DFT results

We ran r²SCAN on Au5Zn (P4/mmm) and found that its unscreened free-electron (Drude) plasma energy is 8.17 eV, its lowest bare plasma energy over all polarisations is 7.95 eV, its localized surface plasmon resonance quality factor −ε_1/ε_2 at 633 nm is 5.0, its absorptance averaged over the solar spectrum in the opaque limit is 18 %, its VLT (10 nm film) is 55 % and its width of the hyperbolic region is 0.00 eV.

When barium titanate (Amm2) is calculated with GW (G0W0 from r2SCAN), the computed lowest direct bandgap is 4.48 eV, the quasiparticle weight at the valence band maximum is 0.74, the renormalisation factor Z at the conduction-band minimum is 0.75, the computed fundamental gap including spin–orbit effects is 4.02 eV and the computed lowest direct bandgap including spin-orbit interaction is 4.46 eV. In the lab, BaTiO3 (P4mm) shows a smallest direct gap of 3.05 eV (298 K, optical absorption) and a band gap of 3.1 eV (bulk).